Crystal & Symmetry & Case & Functional & Remark & Result \\
\hline
Sr$_{2}$HfLaO$_{6}$ & Fm$\bar{3}$m & - & revPBE & doubtful: it includes the strain energy of another functional's geometry & formation energy -2.79 eV per atom \\
HfZr$_{2}$TiO$_{8}$ & I$\bar{4}$ & biaxially strained by +1.5% in the (110) plane & GGA-PBE & - & volume 11.3 Å³ per atom \\
NbMoS$_{3}$Se & P3m1 & - & GFN1-xTB (tight binding) & - & density of states within about 0.2 eV of the Fermi level 0.753 states/eV per atom; elastic constant C11 117.8 GPa; elastic constant C12 38.92 GPa; elastic constant C13 12.32 GPa; elastic constant C33 100.5 GPa; elastic constant C44 -2.44 GPa \\
Ga$_{3}$P$_{2}$As & P3m1 & - & GGA-PBE & - & calculated band gap 0.94 eV \\
PtCoOSe & R3m & - & PET-OMat-S (machine-learned potential) & - & volume 15.1 Å³ per atom \\
HfSi2O6 & C2 & - & HSE & - & calculated band gap 6.83 eV \\
Sn$_{2}$ZrTiO$_{6}$ & P4mm & - & LDA & doubtful & electron effective mass 0.87 electron masses \\
TiGeO$_{4}$ & F$\bar{4}$3m & - & GGA-PBEsol & - & lowest optical phonon at the zone centre (negative if imaginary) -55.27 cm⁻¹ \\